Simulation summary

Holes in the valence band of tetragonal Ca1 Te2 (I4/mcm, no. 140) was studied in HSE06+SOC, where its Seebeck coefficient (1e+18 cm⁻³ doping, 300 K) equals 374 uV/K, its Seebeck coefficient (1e+19 cm⁻³ doping, 300 K) equals 186 uV/K and its Seebeck coefficient (1e+20 cm⁻³ doping, 300 K) equals 57 uV/K.

Within HSE06+SOC, electrons in the conduction band of tetragonal P4 Si1 Sn1 Zn2 (I-4, no. 82) is found to have a Seebeck coefficient (1e+18 cm⁻³ doping, 300 K) of -410 uV/K, a Seebeck coefficient (1e+19 cm⁻³ doping, 300 K) of -223 uV/K, a Seebeck coefficient (1e+20 cm⁻³ doping, 300 K) of -104 uV/K and a Seebeck coefficient (1e+21 cm⁻³ doping, 300 K) of -52 uV/K.

Within r2SCAN+SOC, holes in Cu2SiSe3 (Cmc21) (remark: The undoped crystal's own electrons and holes change the coefficient by 10 μV/K or more up to 10¹⁸ per cm³ at 900 K, and the second set's often at heavier doping and lower temperature too. Those values hang on the gap, and on giving electrons and holes the same relaxation time. r2SCAN usually makes a gap too narrow. HSE06 gives these bands a gap of 1.68 eV) is found to have a Seebeck coefficient (1e+18 cm⁻³ doping, 300 K) of 541 uV/K, a Seebeck coefficient (1e+19 cm⁻³ doping, 300 K) of 346 uV/K, a Seebeck coefficient (1e+20 cm⁻³ doping, 300 K) of 175 uV/K and a Seebeck coefficient (1e+21 cm⁻³ doping, 300 K) of 70 uV/K.

Within r2SCAN+SOC, electrons in the conduction band of hexagonal Ga1 O3 Sc1 (P6$_3$cm, no. 185) is found to have a Seebeck coefficient (1e+18 cm⁻³ doping, 300 K) of -389 uV/K, a Seebeck coefficient (1e+19 cm⁻³ doping, 300 K) of -198 uV/K and a Seebeck coefficient (1e+20 cm⁻³ doping, 300 K) of -62 uV/K.

Within r2SCAN+SOC, electrons in the conduction band of tetragonal Ag2 Mg1 S4 Si1 (I-42m, no. 121) is found to have a Seebeck coefficient (1e+18 cm⁻³ doping, 300 K) of -320 uV/K, a Seebeck coefficient (1e+19 cm⁻³ doping, 300 K) of -141 uV/K and a Seebeck coefficient (1e+20 cm⁻³ doping, 300 K) of -38 uV/K.

Within r2SCAN+SOC, holes in the valence band of trigonal O9 Sc2 Sr3 Te1 (P-3m1, no. 164) is found to have a Seebeck coefficient (1e+18 cm⁻³ doping, 300 K) of 599 uV/K, a Seebeck coefficient (1e+19 cm⁻³ doping, 300 K) of 403 uV/K, a Seebeck coefficient (1e+20 cm⁻³ doping, 300 K) of 228 uV/K and a Seebeck coefficient (1e+21 cm⁻³ doping, 300 K) of 123 uV/K.

Holes in the valence band of monoclinic Mg1 Sb2 Se4 (C2/m, no. 12) was studied in HSE06+SOC, where its Seebeck coefficient (1e+18 cm⁻³ doping, 300 K) equals 478 uV/K, its Seebeck coefficient (1e+19 cm⁻³ doping, 300 K) equals 281 uV/K, its Seebeck coefficient (1e+20 cm⁻³ doping, 300 K) equals 104 uV/K and its Seebeck coefficient (1e+21 cm⁻³ doping, 300 K) equals 45 uV/K.

Within HSE06+SOC, electrons in BaSi6N8 (Imm2) is found to have a Seebeck coefficient (1e+18 cm⁻³ doping, 300 K) of -574 uV/K, a Seebeck coefficient (1e+19 cm⁻³ doping, 300 K) of -376 uV/K, a Seebeck coefficient (1e+20 cm⁻³ doping, 300 K) of -188 uV/K and a Seebeck coefficient (1e+21 cm⁻³ doping, 300 K) of -48 uV/K.